Simulation summary

trigonal PtSeTe (space group P3m1), (11-20)-oriented surface, film thickness 9.8 Å / DFT-PBE / work function 4.68 eV
greenockite (CdS) / revPBE / computed smallest direct gap 1.227 eV; vs measured: band gap = 2.4 eV (bulk)
CoAl (space group R-3m), (10-10) surface, 4.6 Å film / DFT-PBE / D(E) averaged from about 0.2 eV below to about 0.2 eV above E_F 0.717 states/eV per atom / spin polarization near E_F -22.85 % / maximum site-projected spin moment 1.438 Bohr magnetons
WTi2VO8 (space group Cmm2) / DFT (LDA) / D(E) averaged from about 0.4 eV below to about 0.4 eV above E_F 0.484 states/eV per atom / spin polarization near E_F 41.25 % / maximum site-projected spin moment 1.518 Bohr magnetons
vacancy-ordered double perovskite Rb2SnBr6 (space group Fm-3m), neutral Sn vacancy, 36-atom cell / DFT-PBE (remark: doubtful: the cell's symmetry or starting geometry may have kept it from a lower structure) / computed largest gap near E_F 1.156 eV / computed electronic gap between occupied and empty levels 0.000 eV
cubic LaIn3 (space group Pm-3m), (1 1 1)-oriented surface, film thickness 8.2 Å / DFT (LDA) / D(E) averaged from about 0.2 eV below to about 0.2 eV above E_F 0.865 states/eV per atom
trigonal MgHgZnTe3 (space group P3m1), (11-20)-oriented surface, film thickness 9.0 Å / DFT-HSE06 / ionization potential 5.77 eV
tetragonal Pb3SnSeTe3 (space group P4/mmm), antimony substitutional on lead (SbPb) (next to 1 Se and 5 Te), 1 out of 12 / PET-MAD-S 1.6 (machine-learned potential) / substitution energy 1.31 eV
monoclinic SnGeSi4 (space group Cm), indium substitutional on silicon (InSi) (site 3 of 8), 1 out of 24 / PET-OMat-S (machine-learned potential) / substitution energy 0.76 eV
tetragonal RuNi (space group P4/mmm) / DFT-r2SCAN / D(E) averaged from about 0.2 eV below to about 0.2 eV above E_F 1.217 states/eV per atom / average Fermi velocity 4.101 10⁵ m/s
NiSi2, (111) film, about 9 Å thick / DFT-r2SCAN / D(E) averaged from about 0.2 eV below to about 0.2 eV above E_F 0.269 states/eV per atom
Ru, (111) film, ~13 Å thick, outermost Ru replaced by Ni / DFT-PBEsol / computed band gap 0.00 eV
famatinite-type Cu3AsSe4, tin substitutional on arsenic (SnAs), 1 out of 4 / DFT-PBE / cell length a 5.650 Å / lattice constant c 11.26 Å / average of the 4 shortest interatomic distances from the doping site 2.605 Å / relative variation of the volume per atom 0.967 %
tetragonal Cu4Zn (space group I4/m), (1 1 0)-oriented surface, film thickness 4.1 Å / RPBE / D(E) averaged from about 0.2 eV below to about 0.2 eV above E_F 0.327 states/eV per atom
tetragonal Ni4AgCuSnSb (space group I-4m2) / DFT-r2SCAN (remark: doubtful: it includes the strain energy of another functional's geometry) / ΔE_f -0.05 eV/atom
gamma-InSe, gallium substitutional on indium (GaIn) (site 2 of 2), 1 out of 14 / DFT (LDA) / computed electronic gap between occupied and empty levels 0.185 eV